DFT results

tetragonal CaPd2PAs (I4mm), (1 0 0) surface, 4.2 Å thick film by PET-OMat-S (machine-learned potential) -> E_surf 0.74 J m⁻²
monoclinic SrAgBiSe3 (P21/m), bismuth-site antimony, on 1 of 4 sublattice sites by HSE -> theoretical largest gap near EF 1.450 eV, theoretical occupied-unoccupied gap 1.450 eV
RuRh4Pt4, film with its surfaces parallel to the (100) planes, slab thickness of about 8 Å, indexed in the ordered cell, Pt atoms nearest the surface replaced with Pd by r²SCAN -> theoretical band gap Eg 0.00 eV
monoclinic V11Fe (C2/m), neutral vacant vanadium site (site 4 of 5), Fe-rich environment, 24 atoms per supercell by r2SCAN+rVV10 -> defect formation energy 3.34 eV
La2Pt4GeSi3 (P-4m2), neutral Pt-on-Si antisite (5-fold site), 30-atom cell, from the pure elements by HSE (remark: doubtful: it includes the strain energy of another functional's geometry) -> defect formation energy 1.12 eV
monoclinic Cd4Zn2Se5Te (Cm), neutral hydrogen at an interstitial site, relative to the pure elements, supercell of 36 atoms by GGA-PBEsol -> defect formation energy 1.89 eV
TiIrCoSi (F-43m), Mg substituting for Ti, 25% Mg by vdW-DF-C09 (remark: not the ground state) -> total spin magnetic moment of the cell 6 μ_B, maximum spin magnetic moment on a single atom 1.155 μ_B
orthorhombic PbSn3Te4 (Cmmm), tin-site bismuth (site 1 of 2), on 1 of 12 sublattice sites by DFT-LDA -> substitutional energy 0.69 eV
MgNi2P2 (I4/mmm), Fe substituting for Ni, 1 in 10 by r²SCAN -> substitutional energy 0.57 eV
rhombohedral V2Te3 (R-3c), neutral tellurium self-interstitial, supercell of 30 atoms by GGA-PBEsol -> displacement d_max of the most displaced host atom 1.005 Å
orthorhombic BaCd2 (Imma), barium-site rubidium, on 1 of 8 sublattice sites by vdW-DF3-opt1 -> N(E) within ~0.4 eV of EF 0.762 states/eV per atom
monoclinic zinc molybdenum oxide, zinc-site selenium, on 1 of 4 sublattice sites by HSE (remark: doubtful: two programs disagree under PBEsol) -> theoretical largest gap near EF 1.956 eV, theoretical occupied-unoccupied gap 1.956 eV, maximum spin magnetic moment on a single atom 0.499 μ_B; vs experimental value: undoped ZnMoO4 (wolframite, P2/c): band gap = 3.22 eV
TlInF3 (I4/mmm) by HISS -> theoretical Eg^dir 4.753 eV
trigonal TiMn2O6 (P-31m), (10-10) surface, 8.3 Å thick film by GGA-PBEsol (remark: not the ground state) -> work function φ 5.43 eV
SrLaFeSnO6 (Pc), Al substituting for Sn, 1 in 4 by HSE (remark: not the ground state) -> substitutional energy -1.38 eV
trigonal Cd3SSe2 (P3m1), cadmium-site gallium (site 3 of 6), on 1 of 18 sublattice sites by r²SCAN -> theoretical largest gap near EF 0.758 eV, theoretical occupied-unoccupied gap 0.000 eV
W5Ag, film with its surfaces parallel to the (010) planes, ~14 Å slab cut parallel to {100} of the cubic parent structure, with Ta occupying the outermost W sites by DFT-LDA -> work function φ 3.92 eV
orthorhombic Nb8C3N5 (Amm2), carbon-site chlorine (site 2 of 3), on 1 of 6 sublattice sites by r²SCAN -> unit cell dimension a 3.006 Å, lattice constant b 11.60 Å, unit cell dimension c 10.41 Å, mean distance between the dopant and its 6 nearest neighbours 2.371 Å, ΔV_atom/V_atom 2.283 %
hexagonal Zr5GeSb3 (P63/mcm), germanium-site aluminum, on 1 of 4 sublattice sites by HSE -> substitutional energy 0.68 eV
monoclinic Ga5AlAs2Sb4 (Pm), antimony-site silicon (site 2 of 4), with 25% silicon by r²SCAN -> unit cell dimension a 7.228 Å, lattice constant b 4.144 Å, unit cell dimension c 10.24 Å, mean distance between the dopant and its 4 nearest neighbours 2.430 Å, ΔV_atom/V_atom -4.672 %
rhombohedral Cu4Al3 (R-3) by PET-OMat-S (machine-learned potential) -> elastic stiffness constant C44 25.27 GPa, Poisson's ratio (Voigt–Reuss–Hill average) 0.400
ZrSnS3Se (P1), In substituting for Sn (5-fold site), 1 in 4 by rVV10 -> N(E) within ~0.4 eV of EF 0.354 states/eV per atom
monoclinic MnAu3Al2 (C2/m), manganese-site rhenium, on 1 of 6 sublattice sites by r²SCAN (remark: not the ground state) -> N(E) within ~0.4 eV of EF 0.287 states/eV per atom, spin polarization near the Fermi level 1.66 %, total spin magnetic moment of the cell 21.17 μ_B, maximum spin magnetic moment on a single atom 4.082 μ_B
rock salt cadmium(II) oxide, oxygen-site bromine, on 1 of 16 sublattice sites by r²SCAN -> N(E) within ~0.4 eV of EF 0.038 states/eV per atom
m-gallium(II) telluride by r2SCAN+D3(BJ) -> orientationally averaged effective hole mass (harmonic average) 0.375 m_e; vs experimental value: hole mass = 1.34 m_e (monoclinic)
cubic Ti4Mn4VFe3Al4 (P-43m) by r²SCAN (remark: doubtful) -> V/N 14.0 A^3/atom
tetragonal Rb2CrH5 (P4/mmm), neutral vacant rubidium site, relative to the pure elements, supercell of 32 atoms by TM (remark: not the ground state; doubtful: it includes the strain energy of another functional's geometry) -> defect formation energy 3.54 eV
monoclinic Fe3Co8Ni2 (C2/m) by GGA-PBEsol -> unit cell dimension a 14.47 Å, lattice constant b 3.461 Å, unit cell dimension c 5.504 Å, mass per unit volume 9.140 g/cm3, mean nearest-neighbour (NN) spacing 2.439 Å, conventional-cell β 94.52 °
hexagonal Mg3Sc3CuGe2 (P-62m), (10-10) surface, 12.1 Å thick film by vdW-DF-C09 -> theoretical band gap Eg 0.00 eV
KRuS3 (R-3m) by GGA-PBEsol -> theoretical band gap Eg 0.00 eV
hexagonal TaNb2AlB8 (P6/mmm), tantalum-site titanium, on 1 of 4 sublattice sites by HSE -> N(E) within ~0.4 eV of EF 0.212 states/eV per atom
TiNiGe (P4/nmm) by r²SCAN -> N(E) within ~0.4 eV of EF 0.535 states/eV per atom